Task: estimate the the RPA on the spins' coupling (on r2SCAN+U's orbitals) result for EuLu2O4 [Pnma] (remark: too small to rank the orders).
Answer: RPA energy difference ΔE = E(AFM) − E(FM) 0.0 meV per magnetic atom